DFT results

SbF3 (Ama2); r2SCAN+D3(BJ) (remark: without LO-TO splitting); top zone-centre optical mode 576 cm-1
Ca₃Al₂As₄ (No. 15), biaxially strained by +2.4% in the (010) plane; HSE06 hybrid DFT (remark: without LO-TO splitting); top zone-centre optical mode 360 cm-1
BaZn₂N₂ (No. 164); HSE06 hybrid DFT (remark: without LO-TO splitting); top zone-centre optical mode 486 cm-1
Ba2Au3Ga (Pmm2); r2SCAN meta-GGA (remark: without LO-TO splitting); top zone-centre optical mode 175 cm-1
chalcopyrite CdSnP2 (I-42d), +1.5% shear strain between [110] and [001]; DFT (PBEsol) (remark: without LO-TO splitting); top zone-centre optical mode 340 cm-1
Cd₄SSe₂Te (No. 38); r2SCAN meta-GGA (remark: without LO-TO splitting); top zone-centre optical mode 248 cm-1
Ti₄Pt₄GeSi₃ (No. 121); PET-OMAD-S (machine-learned potential) (remark: without LO-TO splitting); top zone-centre optical mode 368 cm-1
SnWO₅ (No. 38), in the IrWO₅ lattice; MACE-MPA-0 (machine-learned potential) (remark: without LO-TO splitting); top zone-centre optical mode 1000 cm-1
W2TiMoSe8 (Pmm2), +1.5% shear strain between [010] and [100]; rVV10 (remark: without LO-TO splitting); top zone-centre optical mode 309 cm-1
β-boron trioxide (No. 36); r2SCAN meta-GGA (remark: without LO-TO splitting); top zone-centre optical mode 1258 cm-1
YAgOS (No. 166), in the YAgOSe lattice; DFT (PBEsol) (remark: without LO-TO splitting); top zone-centre optical mode 459 cm-1
Al₄BSb₅ (No. 160); PET-OMAD-S (machine-learned potential) (remark: without LO-TO splitting); top zone-centre optical mode 532 cm-1